Computed values

* IrBa6O2 (C2/m, monoclinic): r2SCAN+rVV10 net magnetization 0.00 μB/atom
* SnSrSi3O9 (P-6c2, hexagonal), silicon-on-tin antisite defect, in the growth that favours it most: r2SCAN with HSE06 band edges ΔE_f(q = +1) with the Fermi energy at the VBM -0.04 eV
* monoclinic ZrO2 (P21/c), N on O's site next to Sr on Zr's site: r2SCAN metastable (+4/+3) charge transition level above the VBM -0.31 eV, metastable (+2/+1) charge transition level above the VBM 1.26 eV, metastable (−1/−2) charge transition level above the VBM 1.91 eV, metastable (−2/−3) charge transition level above the VBM 1.69 eV
* Cd2Sn2Sb3As (C2): r2SCAN+rVV10 root-mean-square displacement of antimony atoms along a at 298 K 0.126 angstrom, Sb rms displacement from equilibrium along b, ⟨u_b²⟩^(1/2), at 298 K 0.121 angstrom, rms vibrational amplitude of antimony in the c direction at 298 K 0.120 angstrom, root-mean-square displacement of arsenic atoms along a at 298 K 0.114 angstrom, As rms displacement from equilibrium along b, ⟨u_b²⟩^(1/2), at 298 K 0.118 angstrom, rms vibrational amplitude of arsenic in the c direction at 298 K 0.119 angstrom
* ZnHfCa (P4/nmm, tetragonal): r2SCAN intraband plasma frequency 3.26 eV, rms Fermi velocity ⟨v_F²⟩^(1/2) 3.84 ×10⁵ m/s, λ × ρ_0 19.4 ×10⁻¹⁶ Ω m², lowest Drude plasma frequency 1.11 eV, highest plasma frequency ω_p in any direction 3.92 eV, ρλ product along the best axis 13.6 ×10⁻¹⁶ Ω m²
* In2AuPdSr (P4/nmm, tetragonal), 197Au Mössbauer spectrum: r2SCAN Mössbauer quadrupole splitting of gold -0.28 mm/s, Au-site V_zz -2.66 ×10²¹ V/m², electric field gradient asymmetry η at the gold nucleus 0.00
* Cu3POSe3 (Cm, monoclinic), magnesium dopant on a copper site, site 4b at 0.17 0.28 0.59: HSE06 (+1/−1) charge transition level above the VBM 0.93 eV, (+1/−1) charge transition level below the CBM 0.34 eV
* ZnIrY2 (P21/m, monoclinic): r2SCAN width of the hyperbolic region 0.00 eV
* Sb (0001) on top of YVO4 (100): r2SCAN+rVV10 (remark: this method failed a lab check: a work of adhesion's change between two substrates) equilibrium contact angle 63 °
* EuB2H6 (C2/m, monoclinic): r2SCAN + spin-orbit coupling anisotropy constant K 0.84 MJ/m³, magneto-crystalline anisotropy energy E_MCA 0.40 meV per magnetic atom, μ₀H_K 2.0 T, magnetic hardness parameter √(K/(μ₀M_s²)) 0.97, theoretical limit of the magnetic energy product (BH)_max 225 kJ/m³
* FeMnZrHf (F-43m, cubic): r2SCAN magnetic ordering (Curie) temperature 913 K, mean-field critical temperature 1170 K, θ_CW 1170 K, magnon bandwidth 387 meV, spin-wave stiffness coefficient 908 meV Å², A_ex 20 pJ/m
* WSrON2 (Pca21, orthorhombic): r2SCAN Sr RMS displacement per axis at 0 K 0.040 angstrom, W RMS displacement per axis at 0 K 0.026 angstrom, O RMS displacement per axis at 0 K 0.059 angstrom, N RMS displacement per axis at 0 K 0.056 angstrom
* GaAuSb (P-1, triclinic), 197Au Mössbauer spectrum: r2SCAN Mössbauer quadrupole splitting of gold -1.57 mm/s, Au-site V_zz -13.0 ×10²¹ V/m², electric field gradient asymmetry η at the gold nucleus 0.93
* Zn8Au6Sc (R-3, rhombohedral): r2SCAN magnitude of the Au quadrupole coupling constant 186 MHz, highest Au NQR frequency 96.6 MHz
* Pb2HgCl6 (Pnnm): r2SCAN+rVV10 Hg-site V_zz -11.3 ×10²¹ V/m², electric field gradient asymmetry η at the mercury nucleus 0.09, magnitude of the Hg quadrupole coupling constant 105 MHz, highest Hg NQR frequency 52.8 MHz
* Hf4MnRu3 (Pmmm): r2SCAN mean Mn spin moment together with the spin it induces in its surroundings 0.10 Bohr magnetons